Computed values

IrSi [Pnma], vacancy-mediated migration of gallium, substitutional on the Si site, paired with a Si vacancy, b < a < c setting, chemical potentials limited by the elemental phases or spontaneous vacancy formation, competing compounds neglected by PBEsol on r²SCAN geometries (remark: the same calculation in r2SCAN missed its lab check; diffusion in real samples may be far faster) => activation energy of diffusion with equilibrium vacancies (Ir-rich) 3.23 eV, activation energy of diffusion with equilibrium vacancies (Si-rich) 4.69 eV
MoSi2 [I4/mmm], vacancy-mediated migration of antimony, substitutional on the Si site, paired with a Si vacancy, chemical potentials limited by the elemental phases or spontaneous vacancy formation, competing compounds neglected by r2SCAN (remark: this method missed its lab check; may not be converged with the cell's size; diffusion in real samples may be far faster) => activation energy of diffusion with equilibrium vacancies (Mo-rich) 1.65 eV, activation energy of diffusion with equilibrium vacancies (Si-rich) 2.35 eV
NbN [P-6m2], Zn migration by the vacancy mechanism, on N's site, paired with a vacancy of N, rich limits set by the pure elements or spontaneous vacancies, ignoring other compounds by PBEsol on r²SCAN geometries (remark: the same calculation in r2SCAN missed its lab check; diffusion in real samples may be far faster) => activation energy of diffusion with equilibrium vacancies (Nb-rich) 4.19 eV, activation energy of diffusion with equilibrium vacancies (N-rich) 6.85 eV
TaN [P-62m], vacancy-mediated migration of cadmium, substitutional on the Ta site, paired with a Ta vacancy, chemical potentials limited by the elemental phases or spontaneous vacancy formation, competing compounds neglected by PBEsol on r²SCAN geometries (remark: the same calculation in r2SCAN missed its lab check; may not be converged with the cell's size; diffusion in real samples may be far faster) => activation energy of diffusion with equilibrium vacancies (Ta-rich) 7.68 eV, activation energy of diffusion with equilibrium vacancies (N-rich) 4.99 eV
AlOs [Pm-3m], vacancy-mediated migration of iridium, substitutional on the Os site, paired with an Os vacancy, chemical potentials limited by the elemental phases or spontaneous vacancy formation, competing compounds neglected by RPBE on r²SCAN geometries (remark: the same calculation in r2SCAN missed its lab check; an upper bound; diffusion in real samples may be far faster) => activation energy of diffusion with equilibrium vacancies (Os-rich) 4.01 eV, activation energy of diffusion with equilibrium vacancies (Al-rich) 3.28 eV
RuAl [Pm-3m], Cr migration by the vacancy mechanism, on Ru's site, paired with a vacancy of Ru, rich limits set by the pure elements or spontaneous vacancies, ignoring other compounds by r2SCAN (remark: this method missed its lab check; an upper bound; diffusion in real samples may be far faster) => activation energy of diffusion with equilibrium vacancies (Ru-rich) 3.88 eV, activation energy of diffusion with equilibrium vacancies (Al-rich) 2.46 eV
RuTi [Pm-3m], La migration by the vacancy mechanism, on Ti's site, paired with a vacancy of Ti, rich limits set by the pure elements or spontaneous vacancies, ignoring other compounds by r2SCAN (remark: this method missed its lab check; an upper bound; diffusion in real samples may be far faster) => activation energy of diffusion with equilibrium vacancies (Ru-rich) 4.25 eV, activation energy of diffusion with equilibrium vacancies (Ti-rich) 5.94 eV
WC [P-6m2], vacancy-mediated migration of antimony, substitutional on the C site, paired with a C vacancy, chemical potentials limited by the elemental phases or spontaneous vacancy formation, competing compounds neglected by RPBE on r²SCAN geometries (remark: the same calculation in r2SCAN missed its lab check; diffusion in real samples may be far faster) => activation energy of diffusion with equilibrium vacancies (W-rich) 5.63 eV, activation energy of diffusion with equilibrium vacancies (C-rich) 6.04 eV
Ti2N [P42/mnm], vacancy-mediated migration of potassium, substitutional on the Ti site, paired with a Ti vacancy, chemical potentials limited by the elemental phases or spontaneous vacancy formation, competing compounds neglected by PBEsol on r²SCAN geometries (remark: the same calculation in r2SCAN missed its lab check; diffusion in real samples may be far faster) => activation energy of diffusion with equilibrium vacancies (Ti-rich) 5.64 eV, activation energy of diffusion with equilibrium vacancies (N-rich) 3.43 eV
Ta2N [P-31m], vacancy-mediated migration of platinum, substitutional on the Ta site, paired with a Ta vacancy, chemical potentials limited by the elemental phases or spontaneous vacancy formation, competing compounds neglected by PBEsol on r²SCAN geometries (remark: the same calculation in r2SCAN missed its lab check; diffusion in real samples may be far faster) => activation energy of diffusion with equilibrium vacancies (Ta-rich) 5.86 eV, activation energy of diffusion with equilibrium vacancies (N-rich) 4.28 eV
Hf [P63/mmc], vacancy-mediated migration of scandium, on the Hf sublattice, in a pair with one Hf vacancy by optB86b-vdW on r²SCAN geometries (remark: the same calculation in r2SCAN missed its lab check on differences between solutes) => activation energy of diffusion with equilibrium vacancies 3.28 eV, activation energy of diffusion at a fixed vacancy concentration 0.96 eV
Ta2AlC [P63/mmc], Si migration by the vacancy mechanism, on Al's site, paired with a vacancy of Al by optB86b-vdW on r²SCAN geometries (remark: the same calculation in r2SCAN missed its lab check; diffusion in real samples may be far faster) => activation energy of diffusion with equilibrium vacancies (against bulk Al) 3.44 eV